We ran r2SCAN+rVV10 on GeMg3S4(010) (Cmmm) and found that its surface energy γ is 0.55 J m-2.